Calculated properties

Task: estimate the r²SCAN+D3(BJ) result for β-O in R-3m (under 0.5 GPa).
Answer: net magnetization 1.00 μ_B/atom

Task: estimate the BLYP result for RuCo₇ in Pmmm.
Answer: net magnetization 1.42 μ_B/atom

Q: What does r2SCAN give for CsUAgSe₃ in Cmcm?
A: The net magnetization is 0.33 μ_B/atom.

Task: estimate the BEEF-vdW result for MnRhCl₆ in C2 (↑↑↓ spin order).
Answer: net magnetization 0.17 μ_B/atom

Task: estimate the r2SCAN result for NbIrCoAl in P4₂/mmc.
Answer: net magnetization 0.49 μ_B/atom

Task: estimate the vdW-DF-cx result for ScNbMnFe in P-43m.
Answer: net magnetization 0.06 μ_B/atom

Q: What does vdW-DF-cx give for Y₂TiCoSi₂ in P-4m2?
A: The net magnetization is 0.16 μ_B/atom.

Task: estimate the PBEsol result for YMnCuAs₂ in I-4m2 (remark: not the ground state).
Answer: net magnetization 0.60 μ_B/atom

Q: What does HSE06 give for tetragonal perovskite SrRuO₃ in I4/mcm (under 3 GPa)?
A: The net magnetization is 0.40 μ_B/atom.
When SrRuO3 (orthorhombic perovskite, Pnma) at ambient pressure is measured, the saturation moment per atom is 0.28 μB.

Task: estimate the PBEsol result for BaLaFeTaO6 in I-4 (-0.8% uniaxial strain along [100]).
Answer: net magnetization 0.40 μ_B/atom

Q: What does BEEF-vdW give for PrAgAl3 in I4mm (+1.5% biaxial strain in the (100) plane, other dimensions held)?
A: The net magnetization is 0.47 μ_B/atom.

Task: estimate the PBEsol+SOC result for CuNb₂O₆ in P4₂/mnm.
Answer: net magnetization 0.11 μ_B/atom

Task: estimate the TM result for MnN in I4/mmm (+2% (001) biaxial strain).
Answer: net magnetization 0.00 μ_B/atom

Task: estimate the PBEsol+SOC result for Sc5MnPd4 in P4/mmm (spins ferromagnetic).
Answer: net magnetization 0.09 μ_B/atom

Task: estimate the WC result for TaCoSi in F-43m (same cell size and shape as WCoSi).
Answer: net magnetization 0.00 μ_B/atom

Q: What does WC give for HfZr₂VS₈ in C222?
A: The net magnetization is 0.08 μ_B/atom.

Q: What does MS-PBEl give for Sc2Ni3MnGe4 in P-4m2 (remark: doubtful)?
A: The net magnetization is 0.23 μ_B/atom.

Q: What does LDA+U give for C12H24MnN6O2S4 in P21/c (at 4 GPa)?
A: The net magnetization is 0.10 μ_B/atom.

Task: estimate the PBEsol result for FeBi₂F₈ in C2/m (+0.5% (001) biaxial strain).
Answer: net magnetization 0.36 μ_B/atom

Q: What does HSE06 give for TiRhCoGe in R3m (-1.6% biaxial strain in the (0001) plane)?
A: The net magnetization is 0.00 μ_B/atom.

Q: What does HSEsol give for Co₂AlSi in Fm-3m (ferromagnetic configuration)?
A: The net magnetization is 0.34 μ_B/atom.

Task: estimate the WC result for NdCuAl in P-62m.
Answer: net magnetization 1.16 μ_B/atom
Measurements on it find a saturation moment per atom of 0.6 μB (Fe2P type, printed per rare-earth atom).

Task: estimate the r2SCAN result for FePd₆Ni₂ in Fmmm (+1.2% (001) biaxial strain).
Answer: net magnetization 0.79 μ_B/atom

Q: What does OFR2 give for Ca₂CrO₄ in I4/mmm?
A: The net magnetization is 0.29 μ_B/atom.